formula & symmetry & case & method & remark & result \\
\hline
Ti$_{3}$Zn$_{2}$N & P4$_{1}$32, #213 & neutral Zn monovacancy (V$_{\mathrm{Zn}}$), relative to the pure elements, supercell of 24 atoms & rev-vdW-DF2 & doubtful: it includes the strain energy of another functional's geometry & formation energy 2.24 eV \\
Mg$_{2}$NiO$_{3}$ & P$\bar{3}$m1, #164 & (11$\bar{2}$0) face, slab thickness = 4.5 Å & DFT-r2SCAN & - & electron affinity χ 2.95 eV \\
Hf$_{2}$TaSe$_{6}$ & R$\bar{3}$, #148 & - & revTPSS & - & electronic density of states near the Fermi level (within about 0.4 eV) 0.385 states/eV per atom \\
Mg$_{4}$Ag$_{4}$Zn$_{7}$Ga & C2, #5 & two widely spaced dopants & DFT-PBEsol & doubtful: the cell, or its vacuum, may be too small for this result & pairwise interaction energy ΔE$_{int}$ (positive = repulsive) 0.015 eV \\
Hf$_{2}$Pt$_{3}$Pd & - & (110) thin film, thickness: approx. 7 Å & DFT-r2SCAN & - & work function Φ 4.44 eV \\
Pt$_{4}$PdNi$_{3}$Ge$_{8}$ & Cm, #8 & Co-on-Ni substitution (Co$_{\mathrm{Ni}}$) (site 3 of 3), 1 out of 6 & DFT-PBEsol & - & substitutional energy -0.03 eV \\
Pd$_{3}$Se$_{8}$ & R$\bar{3}$, #148 & Fe-on-Pd substitution (Fe$_{\mathrm{Pd}}$), 1 out of 9 & DFT-PBEsol & doubtful: the cells may differ in a second way, such as a distortion that only some of them made, so their differences needn't come from the stated change & substitutional energy -0.33 eV \\
HfSnPtSe$_{6}$ & R3, #146 & - & r2SCAN+D3(BJ) & - & CBM effective mass 1.22 m_0 \\
Sc$_{3}$Ru$_{2}$IrAl$_{3}$ & P$\bar{6}$2m, #189 & (10$\bar{1}$0) face, slab thickness = 11.7 Å & DFT-HSE06 & - & work function Φ 3.44 eV \\
MgRh$_{4}$Se$_{8}$ & F$\bar{4}$3m, #216 & (0 0 1) face, slab thickness = 10.4 Å & r2SCAN+SOC & - & calculated electronic band gap 0.00 eV \\
W$_{4}$Ru$_{6}$NiPt & P1, #1 & - & r2SCAN+rVV10 & - & electronic density of states near the Fermi level (within about 0.4 eV) 0.947 states/eV per atom; excess enthalpy over a mechanical mixture of Cm W$_{2}$Ru$_{3}$Ni and Cm W$_{2}$Ru$_{3}$Pt -0.791 meV/atom \\
Zr4RuAlC2 & P-6m2 & (11-20) surface, 4.9 Å film & DFT (LDA) & doubtful: it includes the strain energy of another functional's geometry & specific surface energy 2.42 J/m2 \\
Mg$_{2}$Rh$_{6}$C & Fm$\bar{3}$m, #225 & - & DFT-HSE06 & - & calculated electronic band gap 0.00 eV \\
Ti4V2C3N3 & P4mm & neutral Ti vacancy (site 2 of 4), 48-atom cell & DFT-PBEsol & - & electronic density of states near the Fermi level (within about 0.4 eV) 0.404 states/eV per atom \\
PdAuNiSn$_{2}$ & P3m1, #156 & - & HISS & - & calculated electronic band gap 0.00 eV \\
AgBS$_{2}$ & P2$_{1}$, #4 & (1 0 0) face, slab thickness = 13.0 Å & DFT-HSE06 & - & ionisation energy 6.40 eV \\